Computed values

The band of the bend of OH bonded to Si (the 2nd highest in wavenumber of 3 such; one mode per cell) at the reacting site before the step Mg-O-H* + HfCl4 → Mg-O-HfCl3* + HCl (earlier: MgCp2 binds at O-H and loses Cp as CpH, then H2O replaces the grafted group's Cp with OH, releasing CpH) on Q³ α-cristobalite SiO2(101) surface (4.9 SiOH nm⁻²) (computational cell 1.6 nm² in area) was studied in DFT (PBEsol) (remark: not checked against measurements; other bonds also changed, which the equation doesn't show), where its infrared intensity I_⊥ (per cell, field perpendicular to the surface plane) equals 13 km/mol.
The band of the skeletal bend at CH bonded to two C and Ru (2 modes per cell) at the reacting site after the step Ru(chd)(CO)3 → Ru(chd)(CO)2* + CO (chd = 1,3-cyclohexadiene) on surface-hydroxylated α-Al2O3(0001) with bridge-bonded OH at an areal density of 15.3 nm⁻² (computational cell 1.4 nm² in area) was studied in rev-vdW-DF2 (remark: not checked against measurements; the product may have lower forms), where its infrared intensity I_⊥ (per cell, field perpendicular to the surface plane) equals 20 km/mol.
The band of the Mo-Cl stretch of Cl bonded to Mo (one mode per cell) at the reacting site after the step O-H* + MoO2Cl2 → O-MoO2Cl* + HCl on hydroxylated monoclinic HfO2(001), with 7.6 bridging OH per nm² (1.1 nm² cell) was studied in rev-vdW-DF2 (remark: not checked against measurements; the product may have lower forms; less sure, as it couples to atoms that were held), where its infrared intensity I_⊥ (per cell, field perpendicular to the surface plane) equals 1.1 km/mol.
Within DFT (PBEsol), the band of the C-H stretch of CH bonded to two C and Ru (7 modes per cell) at the reacting site after the step RuCp2 → C10H9Ru* + H* (RuCp2 dissociates at a C-H bond of a ring) on bare Ru(0001) (1.0 nm² cell) (remark: not checked against measurements; the product may have lower forms) is found to have an infrared intensity I_⊥ (per cell, field perpendicular to the surface plane) of 2.4 km/mol.
The band of the Si-N stretch of NH2 bonded to Hf and Si (one mode per cell) at the reacting site after the step N-H* + Hf(NEtMe)4 → N-Hf(NEtMe)3* + HNEtMe on (NH2 + H)/Si(100)-(2×1) with one pair on every dimer and all pairs oriented alike along the row (computational cell 1.2 nm² in area) was studied in DFT (PBEsol) (remark: not checked against measurements; the product may have lower forms; rough, from few k-points), where its IR intensity per cell summed over both in-plane directions equals 63 km/mol.
The band of the Hf-O stretch of O bonded to Ga and Hf (mixed with the Ga-O stretch of O bonded to Ga and Hf; one mode per cell) at the reacting site after the step O-H* + HfCl4 → O-HfCl3* + HCl on a-InGaZnO4 terminated by OH at an areal density of 6.9 nm⁻² (computational cell 1.2 nm² in area) was studied in r2SCAN+rVV10 (remark: not checked against measurements; one small patch, and a learned potential made the glass; the product may have lower forms), where its infrared intensity I_⊥ (per cell, field perpendicular to the surface plane) equals 55 km/mol.
Within r2SCAN+rVV10, the band of the bend of CH bonded to two C and three Mo (mixed with the bend of CH bonded to two C, Mo and Pt; the 2nd highest in wavenumber of 4 such; one mode per cell) at the reacting site after the step Pt(MeCp)Me3 → Pt(MeCp)Me2* + Me* on adsorbate-free Mo(110) (computational cell 1.1 nm² in area) (remark: not checked against measurements; other bonds also changed, which the equation doesn't show; the product may have lower forms) is found to have an infrared intensity I_⊥ (per cell, field perpendicular to the surface plane) of 0.9 km/mol.
Within r2SCAN+rVV10, the band of the antisymmetric N-C stretch of CH3 bonded to N (mixed with the rock of CH3 bonded to N; the higher in wavenumber of 2 such; 4 modes per cell) at the reacting site after the step Hf(NMe2)4 → Hf(NMe2)3* + NMe2* on bare Ge(100), with buckled dimers (p(2×2)) (1.3 nm² cell) (remark: not checked against measurements; the product may have lower forms) is found to have an infrared intensity I_⊥ (per cell, field perpendicular to the surface plane) of 18 km/mol.
The band of the N-H stretch of weakly hydrogen-bonded NH bonded to two Si (2 modes per cell) at the reacting site before the step Ru(dmbd)(CO)3 → Ru(dmbd)(CO)2* + CO (dmbd = 2,3-dimethylbutadiene) on β-Si3N4(0001) with 6.0 NH2 and 6.0 NH per nm² (1.5 nm² cell) was studied in rev-vdW-DF2 (remark: not checked against measurements), where its infrared intensity I_⊥ (per cell, field perpendicular to the surface plane) equals 25 km/mol.